First-principles data

orthorhombic Nb₃Pd (Cmmm, #65)
functional: DFT (r2SCAN)
plasma frequency: 5.93 eV
rms Fermi velocity ⟨v_F²⟩^(1/2): 5.37 ×10⁵ m/s
ρλ: 8.18 ×10⁻¹⁶ Ω m²
minimum plasma energy ħω_p: 4.66 eV
ħω_p (max): 7.08 eV
ρλ along the most favorable axis: 5.62 ×10⁻¹⁶ Ω m²

rhombohedral Ag₆Au₁₂Pt (R3̄, #148)
functional: DFT (r2SCAN)
first-neighbor distance r(Au–Au): 2.86 angstrom
shortest Pt–Au distance: 2.86 angstrom
first-neighbor distance r(Ag–Ag): 2.88 angstrom